formula & symmetry & case & functional & remark & result & expt. \\
\hline
Pt6SiGe & I-42m & - & DFT (PBEsol) & - & ρ_calc 17.86 g/cc; average nearest-neighbor distance 2.505 Å; length of lattice vector a 5.464 Å; length of lattice vector c 7.916 Å; ⟨d_NN⟩ (Si site, 12-fold coordination) 2.766 Å & - \\
CuAuSn & No. 166 & - & DFT (r2SCAN) & - & ρ_calc 10.98 g/cc; average nearest-neighbor distance 2.603 Å; length of lattice vector a 4.416 Å; length of lattice vector c 20.36 Å; ⟨d_NN⟩ (Au site, 10-fold coordination) 2.870 Å & - \\
sulfurous anhydride (SO₂) & No. 19 & - & r2SCAN+D3(BJ) & - & ρ_calc 2.061 g/cc; average nearest-neighbor distance 1.442 Å; shortest O–neighbor distance in the first coordination shell 1.441 Å; longest O–neighbour distance in the first coordination sphere 1.445 Å & SO2 (phase not stated): density = 1.9 g/cm³ \\
AgRu₂ & No. 140 & - & DFT (PBEsol) & - & ρ_calc 11.04 g/cc; average nearest-neighbor distance 2.301 Å; length of lattice vector a 6.105 Å; length of lattice vector c 5.003 Å; ⟨d_NN⟩ (Ru site, 15-fold coordination) 2.998 Å & - \\
KSc₂FeO₆ & No. 148 & - & DFT (PBEsol) & - & ρ_calc 3.677 g/cc; average nearest-neighbor distance 1.967 Å; length of lattice vector a 5.628 Å; length of lattice vector c 13.87 Å; ⟨d_NN⟩ (Sc site, 6-fold coordination) 2.109 Å & - \\
Hg6Se2Te3S & C2 & - & DFT (PBEsol) & - & ρ_calc 9.250 g/cc & - \\
Ac₄N₂O₂BrCl & No. 8 & - & DFT (r2SCAN) & - & ρ_calc 7.466 g/cc; average nearest-neighbor distance 2.632 Å; length of lattice vector a 17.15 Å; unit cell dimension b 4.237 Å; length of lattice vector c 7.337 Å; β (conventional cell) 115.3 degrees & - \\
Ag₃Cu & No. 194 & - & DFT (r2SCAN) & - & ρ_calc 10.08 g/cc; average nearest-neighbor distance 2.789 Å; length of lattice vector a 5.668 Å; length of lattice vector c 4.584 Å; ⟨d_NN⟩ (Ag site, 12-fold coordination) 2.828 Å & - \\
Sr₂AgGa & No. 225 & - & DFT (r2SCAN) & - & ρ_calc 4.974 g/cc; average nearest-neighbor distance 3.370 Å; length of lattice vector a 7.782 Å; ⟨d_NN⟩ (Ga site, 8-fold coordination) 3.370 Å & - \\
cubic Ca2Sn & Fm-3m & +2% uniaxial strain along [001] & DFT (r2SCAN) & - & ρ_calc 3.026 g/cc; average nearest-neighbor distance 3.285 Å; shortest Ca–neighbor distance in the first coordination shell 3.285 Å; longest Ca–neighbour distance in the first coordination sphere 3.285 Å; avg. transverse strain ε_T -0.339 % & unstrained Ca2Sn (Pnma): density = 3.47 g/cm³ (single crystal, 273 K) \\
NiPd₂Cu₃P₆ & No. 148 & - & DFT (r2SCAN) & - & ρ_calc 6.194 g/cc; average nearest-neighbor distance 2.380 Å; length of lattice vector a 6.300 Å; length of lattice vector c 15.16 Å; average distance d_avg from Ni to the 8 nearest atoms 2.373 Å; average distance d_avg from Pd to the 8 nearest atoms 2.475 Å & - \\
Co₄HfGa₃ & No. 229 & - & DFT (r2SCAN) & - & ρ_calc 10.27 g/cc; average nearest-neighbor distance 2.539 Å; length of lattice vector a 5.864 Å; average distance d_avg from Ga to the 8 nearest atoms 2.539 Å; average distance d_avg from Hf to the 8 nearest atoms 2.539 Å & - \\
YBiV2O8 & I-4m2 & - & DFT (r2SCAN) & - & ρ_calc 5.271 g/cc; average nearest-neighbor distance 1.821 Å; length of lattice vector a 7.223 Å; length of lattice vector c 6.374 Å; average distance d_avg from Y to the 8 nearest atoms 2.386 Å; average distance d_avg from Bi to the 8 nearest atoms 2.432 Å & - \\
GeTiO4 & Pmc21 & - & DFT (r2SCAN) & doubtful: two programs disagree under PBEsol & ρ_calc 3.998 g/cc; length of lattice vector c 4.921 Å & - \\
Ba₂TeO & No. 123 & - & DFT (r2SCAN) & - & ρ_calc 4.973 g/cc; average nearest-neighbor distance 3.265 Å; average distance d_avg from O to the 6 nearest atoms 3.268 Å; average distance d_avg from Te to the 6 nearest atoms 3.268 Å & - \\
VNb2C2 & Immm & - & DFT (r2SCAN) & - & ρ_calc 7.142 g/cc; average nearest-neighbor distance 2.101 Å; length of lattice vector a 3.034 Å; unit cell dimension b 4.476 Å; length of lattice vector c 8.929 Å; ⟨d_NN⟩ (V site, 4-fold coordination) 2.086 Å & - \\
HfZr₄ & No. 71 & - & DFT (PBEsol) & - & ρ_calc 8.196 g/cc; average nearest-neighbor distance 2.916 Å; length of lattice vector a 3.092 Å; unit cell dimension b 5.019 Å; length of lattice vector c 14.19 Å & - \\
MoS2 & R-3m & - & rVV10 & - & ρ_calc 4.821 g/cc; average nearest-neighbor distance 2.453 Å; length of lattice vector a 3.227 Å; length of lattice vector c 18.34 Å; ⟨d_NN⟩ (Mo site, 6-fold coordination) 2.453 Å & MoS2 (hexagonal, molybdenite, P63/mmc): density = 5.06 g/cm³ (288 K) \\
In₅PAsSb₃ & No. 44 & - & DFT (r2SCAN) & - & ρ_calc 5.460 g/cc; average nearest-neighbor distance 2.727 Å; length of lattice vector a 4.489 Å; unit cell dimension b 4.489 Å; length of lattice vector c 31.55 Å; ⟨d_NN⟩ (In site, 4-fold coordination) 2.746 Å & - \\
Pt₂CuIn & No. 225 & - & DFT (r2SCAN) & - & ρ_calc 15.22 g/cc; average nearest-neighbor distance 2.721 Å; length of lattice vector a 6.284 Å; minimum nearest-neighbour distance for Pt 2.721 Å & - \\
Ba₆SnGeO₂ & No. 225 & - & DFT (r2SCAN) & - & ρ_calc 5.451 g/cc; average nearest-neighbor distance 2.936 Å; length of lattice vector a 10.85 Å; average distance d_avg from Sn to the 12 nearest atoms 3.835 Å; average distance d_avg from Ge to the 12 nearest atoms 3.835 Å & - \\
SnFCl & P4/nmm & - & DFT (PBEsol) & - & ρ_calc 5.038 g/cc; average nearest-neighbor distance 2.649 Å; length of lattice vector a 3.971 Å; length of lattice vector c 7.238 Å; ⟨d_NN⟩ (Sn site, 4-fold coordination) 2.475 Å & - \\
Hg2PtCu3 & P-3m1 & - & DFT (r2SCAN) & - & ρ_calc 14.46 g/cc; average nearest-neighbor distance 2.658 Å; length of lattice vector a 4.389 Å; length of lattice vector c 5.417 Å; ⟨d_NN⟩ (Pt site, 14-fold coordination) 2.853 Å & - \\
WAu3 & Pmmm & - & DFT (r2SCAN) & - & ρ_calc 18.97 g/cc; average nearest-neighbor distance 2.789 Å; length of lattice vector a 2.789 Å; unit cell dimension b 4.038 Å; length of lattice vector c 6.021 Å; ⟨d_NN⟩ (Au site, 12-fold coordination) 2.897 Å & - \\
Ge₅S₄Te & No. 12 & - & DFT (r2SCAN) & - & ρ_calc 4.777 g/cc; average nearest-neighbor distance 2.560 Å; length of lattice vector a 12.98 Å; unit cell dimension b 3.906 Å; length of lattice vector c 9.718 Å; β (conventional cell) 119.1 degrees & - \\
MoRh2 & Immm & - & DFT (r2SCAN) & - & ρ_calc 11.72 g/cc; average nearest-neighbor distance 2.713 Å; length of lattice vector a 2.713 Å; unit cell dimension b 3.828 Å; length of lattice vector c 8.231 Å; ⟨d_NN⟩ (Mo site, 12-fold coordination) 2.720 Å & - \\
Ca₂BiIO₆ & No. 146 & - & hybrid DFT (HSE06) & - & ρ_calc 5.331 g/cc; average nearest-neighbor distance 2.055 Å; length of lattice vector a 5.768 Å; length of lattice vector c 16.61 Å; ⟨d_NN⟩ (Bi site, 3-fold coordination) 2.103 Å & - \\
InB₃N₂As₂ & No. 38 & - & DFT (PBEsol) & - & ρ_calc 4.549 g/cc; average nearest-neighbor distance 1.700 Å; length of lattice vector a 2.763 Å; unit cell dimension b 9.245 Å; length of lattice vector c 9.291 Å; average distance from the N site to the atoms in its nearest-neighbour shell 1.859 Å & - \\
SiGe & P-3m1 & - & DFT (r2SCAN) & - & ρ_calc 3.917 g/cc; average nearest-neighbor distance 2.396 Å; length of lattice vector a 3.907 Å; length of lattice vector c 6.460 Å; minimum nearest-neighbour distance for Si 2.379 Å & - \\
V₈MoWAl₂ & No. 139 & - & DFT (r2SCAN) & - & ρ_calc 7.363 g/cc; average nearest-neighbor distance 2.586 Å; length of lattice vector a 4.354 Å; length of lattice vector c 17.64 Å; average distance d_avg from Mo to the 14 nearest atoms 2.814 Å; average distance d_avg from W to the 14 nearest atoms 2.812 Å & - \\
cubic caesium lead chloride & - & - & DFT (PBEsol) & doubtful & ρ_calc 4.187 g/cc; average nearest-neighbor distance 3.040 Å; length of lattice vector a 5.615 Å; ⟨d_NN⟩ (Pb site, 6-fold coordination) 2.808 Å & density = 4.168 g/cm³ (cubic perovskite, 323 K, X-ray density), a = 5.605 Å (perovskite, high-temperature form, above 47 C) \\
Ta2WB4 & Immm & - & DFT (r2SCAN) & - & ρ_calc 13.83 g/cc; average nearest-neighbor distance 2.044 Å; length of lattice vector a 3.119 Å; unit cell dimension b 3.259 Å; length of lattice vector c 13.91 Å; ⟨d_NN⟩ (W site, 12-fold coordination) 2.437 Å & - \\